1. SrRh2Sb (R-3m, #166): r2SCAN meta-GGA resistivity times mean free path along worst axis 161 ×10⁻¹⁶ Ω m²